DFT results

Y₂GeSiO₇ (Cm), neutral Ge on the Si site (GeSi), 55-atom supercell, elemental reference states / GGA-PBEsol / formation energy 3.48 eV
ordered W₀.₅Mo₀.₅S₁.₇₅Te₀.₂₅ (P3m1), neutral Mo monovacancy (VMo) (site 1 of 2), 36-atom supercell, elemental reference states / r²SCAN+D3(BJ) / formation energy 6.48 eV
ordered RuGe₀.₂₅Si₀.₇₅ (R3), neutral Ge monovacancy (VGe), 32-atom supercell, elemental reference states / PET-OMAD-S (machine-learned potential) / formation energy 2.52 eV
Si₂GeN₄ (P2₁/m), neutral Ge monovacancy (VGe), 28-atom supercell, elemental reference states / GGA-PBEsol (remark: doubtful: it includes the strain energy of another functional's geometry) / formation energy 9.12 eV
WZ aluminium arsenide, neutral As monovacancy (VAs), As-rich limit, 36-atom supercell / GGA-PBE / formation energy 3.82 eV
caustic soda (Pbcm), neutral interstitial H (Hᵢ), 24-atom supercell, elemental reference states / GGA-PBE (remark: doubtful: it includes the strain energy of another functional's geometry) / formation energy 2.81 eV
ordered MgGa₀.₅Al₁.₅O₄ (R-3m), neutral Al monovacancy (VAl), 28-atom supercell, elemental reference states / r²SCAN / formation energy 12.58 eV
MoPAs (Cm), neutral Mo on the As site (MoAs) (6-fold site), 36-atom supercell, elemental reference states / GGA-PBEsol / formation energy 2.04 eV
NbTi3Si4 (Pmmm), neutral Si vacancy (site 2 of 2), 32-atom cell, from the pure elements / PET-MAD-S 1.6 (machine-learned potential) / formation energy 1.43 eV
BaCuRuAs₂ (I-4m2), neutral Ru on the Cu site (RuCu), 25-atom supercell, elemental reference states / r²SCAN / formation energy -1.01 eV
ordered HfSnS₁.₅Se₂.₅ (Pm), neutral S monovacancy (VS) (site 3 of 3), 24-atom supercell, elemental reference states / r²SCAN (remark: doubtful: it includes the strain energy of another functional's geometry) / formation energy 1.74 eV
Sn₂Si₇C (P1), neutral Sn monovacancy (VSn) (site 2 of 2), 30-atom supercell, elemental reference states / PET-OMat-S (machine-learned potential) / formation energy 1.20 eV